MACE-MPA-0 (machine-learned potential) predicts that Co1 Ge1 Ta1 (P4/nmm) has a stiffness matrix element C44 of 38.04 GPa, a νH of 0.356, a vL (polycrystal) of 4.827 km s⁻¹, a polycrystalline shear wave velocity of 2.281 km s⁻¹ and a Debye temperature from elastic wave velocities of 314.0 K.
MACE-MPA-0 (machine-learned potential) gives Ge3 Si7 (I-4m2) a stiffness matrix element C44 of 61.12 GPa, a νH of 0.262, a theoretical Vickers hardness (Hv, empirical model) of 7.062 GPa, a vL (polycrystal) of 6.678 km s⁻¹, a polycrystalline shear wave velocity of 3.795 km s⁻¹ and a Debye temperature from elastic wave velocities of 453.9 K.
SevenNet-l3i5 (machine-learned potential) gives Ag1 Cu2 S4 Sb1 (I-42m) a stiffness matrix element C44 of 18.51 GPa, a νH of 0.391, a vL (polycrystal) of 4.220 km s⁻¹, a polycrystalline shear wave velocity of 1.785 km s⁻¹ and a Debye temperature from elastic wave velocities of 216.3 K.
MACE-MPA-0 (machine-learned potential) gives SrPdRuGe2 (I-4m2) a stiffness matrix element C44 of 43.78 GPa, a νH of 0.278, a vL (polycrystal) of 4.093 km s⁻¹, a polycrystalline shear wave velocity of 2.268 km s⁻¹ and a Debye temperature from elastic wave velocities of 277.6 K.
GGA-PBEsol gives As1 Cu1 Ga2 S2 (I-4m2) a stiffness matrix element C44 of 49.65 GPa, a νH of 0.293, a vL (polycrystal) of 5.208 km s⁻¹, a polycrystalline shear wave velocity of 2.818 km s⁻¹ and a Debye temperature from elastic wave velocities of 346.6 K.
SevenNet-l3i5 (machine-learned potential) gives Cl1 Gd1 Te1 (P4/nmm) a stiffness matrix element C44 of 18.69 GPa, a νH of 0.340, a vL (polycrystal) of 3.627 km s⁻¹, a polycrystalline shear wave velocity of 1.788 km s⁻¹ and a Debye temperature from elastic wave velocities of 200.4 K.
MACE-MPA-0 (machine-learned potential) predicts that Hf1 P1 V1 (P-62m) has a stiffness matrix element C44 of 133.7 GPa, a νH of 0.260, a vL (polycrystal) of 5.913 km s⁻¹, a polycrystalline shear wave velocity of 3.369 km s⁻¹ and a Debye temperature from elastic wave velocities of 452.8 K.
GGA-PBEsol predicts that C6 Hf1 Si2 Ti3 (P3m1) has a stiffness matrix element C44 of -2.01 GPa.
PET-OMat-S (machine-learned potential) predicts that Co1 Re2 Zn1 (P4mm) has a stiffness matrix element C44 of 119.8 GPa, a νH of 0.336, a vL (polycrystal) of 4.588 km s⁻¹, a polycrystalline shear wave velocity of 2.280 km s⁻¹ and a Debye temperature from elastic wave velocities of 318.5 K.
PET-MAD-S 1.6 (machine-learned potential) predicts that Fr2ZnF5 (P4/mmm) has a stiffness matrix element C44 of 18.59 GPa, a νH of 0.275, a vL (polycrystal) of 3.290 km s⁻¹, a polycrystalline shear wave velocity of 1.832 km s⁻¹ and a Debye temperature from elastic wave velocities of 222.0 K.
PET-OMat-S (machine-learned potential) predicts that Cu1 O1 Sc1 Se1 (P4/nmm) has a stiffness matrix element C44 of 13.61 GPa, a νH of 0.343, a vL (polycrystal) of 4.764 km s⁻¹, a polycrystalline shear wave velocity of 2.328 km s⁻¹ and a Debye temperature from elastic wave velocities of 315.3 K.
PET-OMAD-S (machine-learned potential) predicts that Sb1 Se3 Tl3 (R3m) has a stiffness matrix element C44 of 8.55 GPa, a νH of 0.333, a vL (polycrystal) of 2.090 km s⁻¹, a polycrystalline shear wave velocity of 1.046 km s⁻¹ and a Debye temperature from elastic wave velocities of 114.0 K.
PET-OMAD-S+D3(BJ) (machine-learned potential) gives Au1 Ir1 S2 (R-3m) a stiffness matrix element C44 of 40.65 GPa, a νH of 0.321, a vL (polycrystal) of 4.296 km s⁻¹, a polycrystalline shear wave velocity of 2.205 km s⁻¹ and a Debye temperature from elastic wave velocities of 279.3 K.
PET-OMat-S (machine-learned potential) predicts that L10 NiPd (P4/mmm) has a stiffness matrix element C44 of 102.7 GPa, a νH of 0.333, a vL (polycrystal) of 5.025 km s⁻¹, a polycrystalline shear wave velocity of 2.513 km s⁻¹ and a Debye temperature from elastic wave velocities of 355.4 K.
GFN1-xTB (tight binding) predicts that C1 Ge3 (P-4m2) has a stiffness matrix element C44 of 50.22 GPa, a νH of 0.290, a theoretical Vickers hardness (Hv, empirical model) of 7.052 GPa, a vL (polycrystal) of 5.499 km s⁻¹, a polycrystalline shear wave velocity of 2.991 km s⁻¹ and a Debye temperature from elastic wave velocities of 377.1 K.
EAM (force field) predicts that Cu2 Pd3 W1 (P4/mmm) (remark: doubtful: it relaxed to a cell whose proportions differ from the given one's by over 8%) has a stiffness matrix element C44 of 68.15 GPa, a νH of 0.384, a vL (polycrystal) of 4.174 km s⁻¹, a polycrystalline shear wave velocity of 1.812 km s⁻¹ and a Debye temperature from elastic wave velocities of 249.4 K.
PET-OMat-S (machine-learned potential) gives C1 N2 Ta2 Ti1 (P3m1) a stiffness matrix element C44 of 100.0 GPa, a νH of 0.270, a vL (polycrystal) of 6.487 km s⁻¹, a polycrystalline shear wave velocity of 3.640 km s⁻¹ and a Debye temperature from elastic wave velocities of 545.0 K.
PET-OMat-S (machine-learned potential) gives Ge2 Pt1 Rh1 Ti2 (P-6m2) a stiffness matrix element C44 of 28.20 GPa, a νH of 0.367, a vL (polycrystal) of 4.796 km s⁻¹, a polycrystalline shear wave velocity of 2.196 km s⁻¹ and a Debye temperature from elastic wave velocities of 297.1 K.
PET-MAD-S 1.6 (machine-learned potential) predicts that Cd1 Hf4 Rh1 (P4/mmm) has a stiffness matrix element C44 of 80.73 GPa, a νH of 0.314, a vL (polycrystal) of 3.737 km s⁻¹, a polycrystalline shear wave velocity of 1.946 km s⁻¹ and a Debye temperature from elastic wave velocities of 238.3 K.
PET-OMAD-S (machine-learned potential) predicts that HgZn2Te3 (P3m1) has a stiffness matrix element C44 of 15.56 GPa, a νH of 0.330, a vL (polycrystal) of 3.246 km s⁻¹, a polycrystalline shear wave velocity of 1.634 km s⁻¹ and a Debye temperature from elastic wave velocities of 175.3 K.
MACE-MPA-0 (machine-learned potential) predicts that Cd4 Sn1 Te5 (R-3m) has a stiffness matrix element C44 of 18.73 GPa, a νH of 0.320, a vL (polycrystal) of 3.142 km s⁻¹, a polycrystalline shear wave velocity of 1.616 km s⁻¹ and a Debye temperature from elastic wave velocities of 174.1 K.
MACE-MPA-0 (machine-learned potential) gives LaZnAl3 (I-4m2) a stiffness matrix element C44 of 38.18 GPa, a νH of 0.274, a vL (polycrystal) of 5.192 km s⁻¹, a polycrystalline shear wave velocity of 2.897 km s⁻¹ and a Debye temperature from elastic wave velocities of 350.4 K.
GGA-PBEsol predicts that As1 La1 Pd1 (F-43m) has a stiffness matrix element C44 of 19.57 GPa, a νH of 0.375, a vL (polycrystal) of 4.106 km s⁻¹, a polycrystalline shear wave velocity of 1.835 km s⁻¹ and a Debye temperature from elastic wave velocities of 216.0 K.
MACE-MPA-0 (machine-learned potential) predicts that O6 Pb3 Sn1 (R-3) has a stiffness matrix element C44 of 45.34 GPa, a νH of 0.277, a vL (polycrystal) of 4.148 km s⁻¹, a polycrystalline shear wave velocity of 2.304 km s⁻¹ and a Debye temperature from elastic wave velocities of 309.2 K.